Computed values

Crystal & Space group & Functional & Remark & Formation energy per atom [eV/atom] \\
\hline
TlIn7Te4 & Cm & PBEsol & - & -0.17 \\
CaInN & P4/nmm & HSE06 & doubtful: it includes the strain energy of another functional's geometry & -0.50 \\